Calculated properties

## reaction MoH2Cp2* → MoH2(cyclo[CCHCHCHCH])(Cp)* + H* on Mo(110) precovered with 11.4 O per nm², simulation cell of 1.75 nm² in the surface plane
RPBE//rev-vdW-DF2 results
remark: the layer has a lower arrangement that the search missed; the barrier may be far too high, as the path may not begin at the reactant's lowest pose; the layer rearranges into a higher form than its reference, and a lower one may exist; it binds differently on the clean surface
energy of the transition state less that on the clean surface, both relative to the gas: 2.99 eV

## reaction Ru(C6H6)(chd)* → Ru(chd)* + C6H6* on Ru(0001) precovered with 5.0 O per nm², 1.59 nm² cell, chd: 1,3-cyclohexadiene
RPBE//rev-vdW-DF2 results
remark: the clean surface's value is doubtful; DFT didn't follow the whole path; the saddle is mainly another motion than the bond's breaking
energy of the transition state less that on the clean surface, both relative to the gas: 0.68 eV